{"formula": "tetragonal Cd4S5Sn", "sg": "I4/mmm", "case": "under 2 GPa", "xc": "HSE06", "density of states within about 0.2 eV of the Fermi energy [states/eV per atom]": 0.063}
{"formula": "tetragonal InIr2Zr", "sg": "I4/mmm", "xc": "r2SCAN+SOC", "density of states within about 0.2 eV of the Fermi energy [states/eV per atom]": 0.248, "Fermi-surface average of vF [10⁵ m/s]": 8.080}
{"formula": "hcp Au", "sg": "P63/mmc", "case": "started as hcp", "xc": "r²SCAN", "density of states within about 0.2 eV of the Fermi energy [states/eV per atom]": 0.278, "Fermi-surface average of vF [10⁵ m/s]": 14.00, "direction-averaged Drude plasma frequency [eV]": 9.110, "basal-plane Drude plasma energy ħω_p [eV]": 9.169, "ħω_p,c [eV]": 8.990, "mean ρ0 × λ over crystal directions [10⁻¹⁶ Ω m²]": 8.447, "experimental value": "Au (Fm-3m): plasma energy = 8.7 eV, plasma energy = 9 eV, plasma energy = 8.6 eV (Drude model)"}
{"formula": "Sr2PdAg", "sg": "P4/mmm", "xc": "HSE06", "density of states within about 0.2 eV of the Fermi energy [states/eV per atom]": 0.395, "Fermi-surface average of vF [10⁵ m/s]": 7.044, "GH [GPa]": 15.73, "Hill-averaged Young's modulus [GPa]": 40.62, "C11 [GPa]": 58.10, "C12 [GPa]": 21.01}
{"formula": "HfTe2", "sg": "R-3m", "xc": "HSE06+D3(BJ)", "density of states within about 0.2 eV of the Fermi energy [states/eV per atom]": 0.160, "Fermi-surface average of vF [10⁵ m/s]": 5.330}
{"formula": "HfFe5", "sg": "Cmmm", "xc": "HSEsol", "density of states within about 0.2 eV of the Fermi energy [states/eV per atom]": 0.409, "degree of spin polarisation around EF [%]": -21.14, "highest spin moment of any atom [μB]": 3.088}
{"formula": "tetragonal Au2LaSi2", "sg": "I4/mmm", "xc": "PBEsol+SOC", "density of states within about 0.2 eV of the Fermi energy [states/eV per atom]": 0.388}
{"formula": "tetragonal Ru6SiZn", "sg": "P4/mmm", "case": "cell parameters taken from Fe6ZnSi", "xc": "HISS", "density of states within about 0.2 eV of the Fermi energy [states/eV per atom]": 0.245}
{"formula": "NdNiSi3", "sg": "I4mm", "xc": "PBEsol+SOC", "density of states within about 0.2 eV of the Fermi energy [states/eV per atom]": 1.232, "highest spin moment of any atom [μB]": 2.958, "magnitude of the largest atomic orbital magnetic moment [μB]": 2.134}
{"formula": "orthorhombic GePtTe", "sg": "Pmn21", "xc": "r2SCAN+SOC", "density of states within about 0.2 eV of the Fermi energy [states/eV per atom]": 0.138}
{"formula": "PdAl", "sg": "P213", "xc": "HSE12s", "density of states within about 0.2 eV of the Fermi energy [states/eV per atom]": 0.212}
{"formula": "tetragonal GaPt2Sc3", "sg": "P4/mmm", "xc": "vdW-DF-C09", "density of states within about 0.2 eV of the Fermi energy [states/eV per atom]": 0.534}